{"compound": "ThNi2P2 (112)", "space_group": "#129", "method": "the study of adsorption in HSE06+D4 (starting from r²SCAN's structures)", "COOH adsorption energy (HSE06+D4) [eV]": -2.39, "HSE06-D4 relative adsorption energy ΔΔE_ads(COOH − HCOO) [eV]": 0.86, "HCOO adsorption energy (HSE06+D4) [eV]": -3.25}
{"compound": "SrAg8Al4 (100)", "space_group": "#139", "method": "the study of adsorption in HSE06+D4 (starting from r²SCAN's structures)", "COOH adsorption energy (HSE06+D4) [eV]": -1.52, "HSE06-D4 relative adsorption energy ΔΔE_ads(COOH − HCOO) [eV]": 1.17, "HCOO adsorption energy (HSE06+D4) [eV]": -2.69}
{"compound": "Ni2Zn3Ge", "space_group": "Fd-3m", "system": "(100) surface", "method": "the study of adsorption in HSE06+D4 (starting from r²SCAN's structures)", "COOH adsorption energy (HSE06+D4) [eV]": -1.23, "HSE06-D4 relative adsorption energy ΔΔE_ads(COOH − HCOO) [eV]": 0.90, "HCOO adsorption energy (HSE06+D4) [eV]": -2.14}
{"compound": "LiNiCu2 (021)", "space_group": "#65", "method": "the study of adsorption in HSE06+D4 (starting from r²SCAN's structures)", "COOH adsorption energy (HSE06+D4) [eV]": -2.38, "HSE06-D4 relative adsorption energy ΔΔE_ads(COOH − HCOO) [eV]": 0.32, "HCOO adsorption energy (HSE06+D4) [eV]": -2.70}